Simulation summary

[TASK on r2SCAN+rVV10 geometries] Mo-site-doped 2H-MoS2 (P63/mmc) with an atomic ratio Re/(Mo + Re) of 4.17% (7.7×10²⁰ cm⁻³), ordered uncharged dopants in a bulk layered crystal, r2SCAN+rVV10-optimized lattice of the undoped material, spin-orbit effects ignored (remark: the same calculation in HSE06 missed its lab check; the band edge that is followed isn't the host's outermost in this method): computed carrier-induced bandgap shift at matched electron density (undoped host, uniform neutralising background) = -0.008 eV
[LAK on r2SCAN geometries] ZnO (P63mc) with As on 2.78% of the Zn sites (1.2×10²¹ cm⁻³), periodic array of neutral dopants, at the undoped r2SCAN lattice, site symmetry m, no spin-orbit coupling (remark: the same calculation in HSE06 missed its lab check; another form is close in energy, and other methods may prefer it): computed carrier-induced bandgap shift at matched electron density (undoped host, uniform neutralising background) = -0.009 eV, absorption-edge blueshift for the pristine host with as many added electrons and a uniform compensating background = 1.313 eV, optical effective mass of the undoped host with the same number of electrons added in a jellium background = 0.469 m_0, unscreened plasma energy ħω_p of the undoped host at the same electron density in jellium = 1.86 eV
[LAK on r2SCAN geometries] Tl-substituted Si3Ge (P-4m2, 4.17% of the Si sublattice, dopant concentration 1.5×10²¹ cm⁻³), chemically ordered alloy, neutral supercell dopants, site coordinated by 2 Si + 2 Ge, host r2SCAN lattice constants, mm2 site symmetry, SOC neglected (remark: the same calculation in HSE06 missed its lab check; another form is close in energy, and other methods may prefer it): computed host band gap change from the same number of free holes alone (jellium countercharge, no dopant atoms) = 0.030 eV, optical effective mass m*_opt of the dopant-free host with as many holes and a uniform neutralizing background = 0.391 m_0, unscreened plasma energy of the undoped host at the same hole concentration with a jellium background = 2.31 eV
[LAK on r2SCAN geometries] anatase TiO2 (I41/amd) doped with Ta on 6.25% of the Ti sites (1.8×10²¹ cm⁻³), periodic dopants in charge state q = 0, undoped lattice parameters from r2SCAN, w/o SOC (remark: the same calculation in HSE06 missed its lab check): computed carrier-induced bandgap shift at matched electron density (undoped host, uniform neutralising background) = 0.086 eV, optical effective mass of the undoped host with the same number of electrons added in a jellium background = 1.14 m_0, unscreened plasma energy ħω_p of the undoped host at the same electron density in jellium = 1.49 eV